| crystal | space group | system | theory | remark | M_tot per cell [μB] | max. atomic spin moment m_s [μB] |
|---|---|---|---|---|---|---|
| GeSb2Se4 | - | Cl substituting for Se (next to 3 Ge) in a sheet, 1 in 16 | DFT (PBEsol) | doubtful | 0.310 | 0.011 |
| rhombohedral SnSi3 | R3m | P_Si defect (next to 4 Si), 1 out of 21 | DFT (PBEsol) | doubtful | 0.470 | 0.017 |